DFT results

Calculations on a neutral F vacancy in CoF2 [P42/mnm] (under -1.6% of biaxial strain in the (001) plane, 24-atom cell, F-rich) with PW91 (remark: doubtful: it includes the strain energy of another functional's geometry) yield a formation energy E$_f$ of 4.86 eV.

Calculations on a neutral scandium vacancy (VSc) in spinel Sc$_2$MnSe$_4$ (28 atoms per supercell, pure elements as reference) with AM05 (remark: doubtful: it includes the strain energy of another functional's geometry) yield a formation energy E$_f$ of 6.34 eV.

Calculations on a neutral arsenic vacancy (VAs) (next to 3 Al and 1 In) in In$_2$GaAl$_2$As$_5$ [No. 8] (30 atoms per supercell, pure elements as reference) with PBEsol (remark: doubtful) yield a formation energy E$_f$ of 3.39 eV.

With PBE, we obtain for neutral titanium on the copper site (TiCu) in TiCu [No. 187] (supercell of 36 atoms, under copper-rich conditions) a formation energy E$_f$ of -0.64 eV.

Calculations on a neutral tellurium vacancy (VTe) in 2H-WTe$_2$ [No. 194] (supercell of 24 atoms, under tellurium-rich conditions) with rev-vdW-DF2 yield a formation energy E$_f$ of 2.84 eV.

With PBE, we obtain for a neutral O vacancy in Cu2O [Pn-3m] (24-atom cell, O-rich) (remark: doubtful) a formation energy E$_f$ of 2.23 eV.

Calculations on a neutral nitrogen vacancy (VN) (next to 3 W and 2 Zr) in ZrWN$_2$ [No. 187] (32 atoms per supercell, pure elements as reference) with BLYP (remark: doubtful: it includes the strain energy of another functional's geometry) yield a formation energy E$_f$ of 1.39 eV.

Calculations on a neutral Ce antisite on the Ba site (CeBa) in NaBaCeAsO6 [F-43m] (40-atom supercell, referenced to the pure elements) with SevenNet-l3i5 (machine-learned potential) yield a formation energy E$_f$ of -0.93 eV.

Calculations on neutral osmium on the arsenic site (OsAs) in filled skutterudite LaOs$_4$As$_{12}$ (34 atoms per supercell, pure elements as reference) with PET-MAD-S 1.6 (machine-learned potential) yield a formation energy E$_f$ of 2.49 eV.

Calculations on neutral tungsten on the molybdenum site (WMo) (site 2 of 2) in W$_2$Mo$_2$SSe$_7$ [No. 156] (36 atoms per supercell, pure elements as reference) with PBE+D3(BJ) yield a formation energy E$_f$ of 0.36 eV.

With rev-vdW-DF2, we obtain for a neutral sulfur vacancy (VS) (site 5 of 8) in NbWMo$_2$S$_8$ [No. 156] (36 atoms per supercell, pure elements as reference) (remark: doubtful: it includes the strain energy of another functional's geometry) a formation energy E$_f$ of 3.29 eV.

Calculations on a neutral Li vacancy in LiCaP [P31m] (27-atom cell, from the pure elements) with r²SCAN yield a formation energy E$_f$ of 2.30 eV.

Calculations on a neutral nitrogen vacancy (VN) in MoN [No. 194] ((0001) biaxial strain ε = -0.8%, 32-atom cell, Mo-rich limit) with PBEsol yield a formation energy E$_f$ of 0.49 eV.

Calculations on a neutral sodium vacancy (VNa) (next to 6 Li, 3 Se and 1 Te) in Na$_2$Li$_2$TeSe [No. 160] (24 atoms per supercell, pure elements as reference) with PBE+D3(BJ) (remark: doubtful: it includes the strain energy of another functional's geometry) yield a formation energy E$_f$ of 2.56 eV.

With PBE+D3(BJ), we obtain for a neutral lithium interstitial ($\mathrm{Li_{i}}$) in CuPt-ordered InAlP$_2$ [No. 160] (28 atoms per supercell, pure elements as reference) (remark: doubtful: it includes the strain energy of another functional's geometry) a formation energy E$_f$ of 0.05 eV.

Calculations on a neutral Al-on-P antisite in GaAl2PAs2 [P3m1] (24-atom cell, from the pure elements) with PET-MAD-S 1.6 (machine-learned potential) yield a formation energy E$_f$ of 4.51 eV.

With SCAN, we obtain for a neutral O vacancy in Li2NiO2 [Immm] (45-atom cell, from the pure elements) (remark: doubtful: it includes the strain energy of another functional's geometry) a formation energy E$_f$ of 4.75 eV.

Calculations on a neutral O vacancy in Cd2ZrO4 [Fd-3m] (28-atom cell, from the pure elements) with SCAN (remark: doubtful: it includes the strain energy of another functional's geometry) yield a formation energy E$_f$ of 4.78 eV.

With PBE, we obtain for a neutral boron vacancy (VB) (site 1 of 4) in CoNi$_2$B$_3$ [No. 38] (36 atoms per supercell, pure elements as reference) a formation energy E$_f$ of 0.70 eV.

Calculations on a neutral carbon interstitial ($\mathrm{C_{i}}$) in HfSiC$_2$ [No. 160] (biaxially strained by +2.25% in the (0001) plane (ordered-cell indices), supercell of 28 atoms, chemical potentials of the pure elements) with MS2 (remark: doubtful: it includes the strain energy of another functional's geometry) yield a formation energy E$_f$ of 1.35 eV.

With PBE, we obtain for a neutral oxygen vacancy (VO) (site 4 of 4) in HfZr$_2$TiO$_8$ [No. 35] (24 atoms per supercell, pure elements as reference) (remark: doubtful: it includes the strain energy of another functional's geometry) a formation energy E$_f$ of 6.35 eV.

Calculations on a neutral nitrogen vacancy (VN) (next to 2 Sc and 4 Ti) in ScTiN$_2$ [No. 59] (32 atoms per supercell, pure elements as reference) with PET-OMat-S (machine-learned potential) yield a formation energy E$_f$ of 3.40 eV.

With PBE, we obtain for a neutral carbon vacancy (VC) (next to 2 Hf and 4 Zr) in HfZrC$_2$ [No. 123] (32 atoms per supercell, pure elements as reference) a formation energy E$_f$ of 1.18 eV.

With PBE, we obtain for a neutral gold vacancy (VAu) in PtAu [No. 123] (supercell of 32 atoms, under platinum-rich conditions) (remark: doubtful: it includes the strain energy of another functional's geometry) a formation energy E$_f$ of 0.72 eV.